DFT results

ωB97M-V/SMD//B3LYP-D4 with no outer waters gives [PO3(OH)]²⁻ dissolved in water (tetrahedral, singlet) a min. WBI(P=O) of 1.00, a highest Wiberg bond index between phosphorus and an oxo oxygen of 1.01 and a WBI(P–OH) of 0.62.